Compound & Space group & Method & Remark & Electron effective mass [m0] \\
\hline
BaN$_{6}$ & #70 & DFT-r2SCAN & - & 0.84 \\
CsRbCaCl$_{2}$Br$_{2}$ & #107 & DFT-PBEsol & - & 0.38 \\
LiTiNO & #59 & BLYP & doubtful & 1.01 \\
Be$_{2}$HgZnS$_{4}$ & #160 & DFT-PBEsol & - & 0.23 \\
AgBO$_{2}$ & #122 & DFT-PBEsol & - & 0.48 \\
CsIBr$_{6}$ & #166 & EV93 & doubtful & 0.49 \\
CuCd$_{2}$InS$_{4}$ & #121 & HISS & - & 0.18 \\
ScSbSeTe2 & C2/m & BEEF-vdW & - & 0.61 \\
LiSrCuCl$_{5}$F & #1 & DFT-r2SCAN & doubtful & 2.10 \\
CaSb2S3O & Cm & DFT-PBEsol & - & 0.46 \\
CsKLi2Te2 & P4mm & TASK & - & 0.62 \\
LaBiO$_{2}$Se & #107 & DFT-PBEsol & - & 0.23 \\
Cu$_{3}$TaS$_{3}$Te & #160 & DFT-PBEsol & - & 1.19 \\
Ca$_{2}$Mg$_{2}$PAsI$_{2}$ & #10 & DFT-PBEsol & - & 0.28 \\
Al4BAs5 & R3m & DFT-HSE06 & - & 0.14 \\
Mg$_{2}$ZnCdSe$_{4}$ & #8 & DFT-PBEsol & - & 0.14 \\
PbZnSSe & P63mc & GLLB-SC & - & 1.20 \\
Sn$_{2}$Bi$_{2}$STe$_{4}$ & #160 & r2SCAN+rVV10 & doubtful & 0.23 \\
Ca$_{3}$PtO$_{4}$ & #139 & DFT-r2SCAN & - & 0.83 \\
Zr$_{2}$Ni$_{2}$GaSb & #122 & DFT-PBEsol & doubtful & 0.60 \\
Cd$_{6}$S$_{5}$Se & #160 & DFT-PBEsol & - & 0.10 \\
BaInBi & P3m1 & DFT-r2SCAN & doubtful & 0.18 \\
Mg$_{2}$Sn$_{2}$P$_{3}$As & #5 & DFT-r2SCAN & - & 0.15 \\
KMgTlF$_{4}$ & #107 & optB88-vdW & - & 0.61 \\